Task: estimate the r2SCAN result for Lu2Ti2O7 (P21, monoclinic) (remark: signs depend on the cell's orientation).
Answer: piezoelectric constant d14 0.7 pC/N, piezoelectric constant d16 -1.3 pC/N, piezoelectric constant d21 1.8 pC/N, piezoelectric constant d22 -4.4 pC/N, piezoelectric constant d23 -0.7 pC/N and piezoelectric constant d25 0.4 pC/N

Task: estimate the r2SCAN+rVV10 and r2SCAN result for Cu6TaVTe8 (P-4m2) (remark: signs depend on the cell's orientation).
Answer: piezoelectric constant d15 -4.7 pC/N and piezoelectric constant d31 -2.3 pC/N

Q: What does r2SCAN give for Y2MgSnO6 (R3, rhombohedral) (remark: signs depend on the cell's orientation)?
A: The piezoelectric constant d11 is -0.1 pC/N, the piezoelectric constant d14 is 0.8 pC/N, the piezoelectric constant d15 is 4.1 pC/N, the piezoelectric constant d22 is -0.4 pC/N, the piezoelectric constant d31 is -0.7 pC/N and the piezoelectric constant d33 is 13.0 pC/N.

Task: estimate the r2SCAN result for ZrTiO4 (P21212) (remark: signs depend on the cell's orientation).
Answer: piezoelectric constant d14 6.1 pC/N, piezoelectric constant d25 2.6 pC/N and piezoelectric constant d36 -5.7 pC/N

Q: What does r2SCAN+rVV10 and r2SCAN give for Tl2CdSnTe4 (I-42m, tetragonal) (remark: signs depend on the cell's orientation)?
A: The piezoelectric constant d14 is 11.0 pC/N and the piezoelectric constant d36 is 14.6 pC/N.

Task: estimate the r2SCAN+U and HSE06 result for CaGe2VO7 (C2, monoclinic) (remark: signs depend on the cell's orientation).
Answer: piezoelectric constant d34 -34.1 pC/N and piezoelectric constant d36 16.0 pC/N

Task: estimate the r2SCAN result for Ta2Co2AlSb (I-42d, tetragonal) (remark: signs depend on the cell's orientation).
Answer: piezoelectric constant d14 7.0 pC/N and piezoelectric constant d36 6.9 pC/N

Q: What does r2SCAN+rVV10 and r2SCAN give for Se2S (C2, monoclinic) (remark: signs depend on the cell's orientation)?
A: The piezoelectric constant d14 is 43.4 pC/N, the piezoelectric constant d16 is -140 pC/N, the piezoelectric constant d21 is -49.8 pC/N, the piezoelectric constant d22 is 31.3 pC/N, the piezoelectric constant d23 is 3.0 pC/N and the piezoelectric constant d25 is -36.3 pC/N.

Task: estimate the r2SCAN result for LiInP2O7 (P21, monoclinic) (remark: signs depend on the cell's orientation).
Answer: piezoelectric constant d34 1.6 pC/N and piezoelectric constant d36 -1.0 pC/N

Task: estimate the r2SCAN result for CaB3O5(OH) (Pna21) (remark: signs depend on the cell's orientation).
Answer: piezoelectric constant d15 5.6 pC/N, piezoelectric constant d24 -0.3 pC/N, piezoelectric constant d31 0.0 pC/N, piezoelectric constant d32 -1.5 pC/N and piezoelectric constant d33 4.9 pC/N

Task: estimate the r2SCAN+rVV10 and r2SCAN result for WMo3Se8 (P-6m2, hexagonal) (remark: signs depend on the cell's orientation).
Answer: piezoelectric constant d22 0.3 pC/N

Q: What does r2SCAN+U and HSE06 give for BiMg2FeO6 (R3, rhombohedral) (remark: signs depend on the cell's orientation)?
A: The piezoelectric constant d11 is 0.5 pC/N, the piezoelectric constant d14 is 0.0 pC/N, the piezoelectric constant d15 is -4.6 pC/N, the piezoelectric constant d22 is -1.5 pC/N, the piezoelectric constant d31 is 0.8 pC/N and the piezoelectric constant d33 is -0.5 pC/N.